cubic Laves phase CaAl2, r2SCAN lattice parameters and atomic positions; GGA-PBEsol; average carrier speed at the Fermi level: 8.04 ×10⁵ m/s
amorphous In-Ga-Zn-O (In:Ga:Zn = 1:1:2), O atom (bonded to 1 In, 1 Ga and 1 Zn; 3.65 Å from the defect) at interstitial H (charge -1; as H on metal; nearest metals In at 1.8 Å, In at 2.0 Å, In at 2.9 Å, Zn at 3.0 Å and Zn at 3.0 Å); HSE06 on r2SCAN geometries (remark: such values missed their lab check; a learned potential made the glass; usually not the lowest form at this charge; includes a lasting rearrangement of the glass); ¹⁷O C_Q: 4.52 MHz
low-density a-InGaZnO4 (ρ = 5.24 g/cm³), O atom (bonded to 3 In; 3.81 Å from the defect) at an O vacancy holding one H (charge +1; as H on metal; the missing O was bonded to 1 In, 1 Ga and 1 Zn; nearest metals Zn at 1.9 Å, In at 2.2 Å, Zn at 2.7 Å, Ga at 2.9 Å and In at 3.2 Å); LAK on r2SCAN geometries (remark: such values missed their lab check; a learned potential made the glass); ¹⁷O C_Q: 4.07 MHz
alpha-quartz SiO2, O–O defect pair (O_i–O_i), charge -2, atom: Si with 5 O at 1.67 to 1.76 Å, 1.5 Å from the defect; r2SCAN ΔSCF (remark: such values missed their lab check; the frozen core may make Si's shifts 10 to 20% too large); Si 2p core-electron binding energy shift (ΔCEBE) relative to the pristine lattice: -2.58 eV; initial-state contribution to the Si 2p core-level shift relative to the perfect crystal: -2.31 eV; final-state term of the Si 2p CLS (referenced to the defect-free bulk): -0.27 eV